Computed values

Si nitride Si-N bond cleavage by H2PO4⁻ (Si(NH2)2(OH)-NHSiH3 cluster, aqueous phase) (1 M etchant, 3 more waters treated explicitly, associative channel) was studied in PBE0-D3(BJ)/SMD//B3LYP-D4 (remark: this method missed its lab check; the vibrations don't confirm a saddle), where its Gibbs energy of the third transition state relative to the separated reactants (Si-N breaks, 25 °C) equals -2.2 kJ/mol.
Si–Si bond cleavage in the SiGe cluster model SiH(GeH3)2-SiH3 by OH⁻ in aqueous solution (1 M etchant, 3 more waters treated explicitly, associative channel) was studied in r²SCAN-D4/SMD//B3LYP-D4 (remark: this method missed its lab check; in ωB97M-V/SMD it lies below a neighboring minimum, so is no barrier from that side), where its Gibbs energy of the third transition state relative to the separated reactants (H transfer, 25 °C) equals 38.3 kJ/mol.
Within DLPNO-CCSD(T)/CBS//B3LYP-D4 plus ωB97M-V/SMD solvation, the aqueous cleavage of the Si-Si bond of Si(SiH3)(OH)2-SiH3 (a cluster model of silicon) by HF2⁻ (3 further explicit waters, etchant at 1 mol/L, associative path) (remark: this method missed its lab check; in ωB97M-V/SMD it lies below a neighboring minimum, so is no barrier from that side) is found to have a Gibbs energy of the third transition state relative to the separated reactants (H transfer, 25 °C) of 42.9 kJ/mol.
the aqueous cleavage of the Si-Si bond of SiF-Si across the dimer of a nine-atom cage cut from Si(100) and capped with H (a cluster model of silicon) by HF (1 M etchant, 3 more waters treated explicitly, associative channel) was studied in ωB97M-V/SMD//B3LYP-D4 (remark: this method missed its lab check; in ωB97M-V/SMD it lies below a neighboring minimum, so is no barrier from that side), where its Gibbs energy of the third transition state relative to the separated reactants (H transfer, 25 °C) equals 53.2 kJ/mol.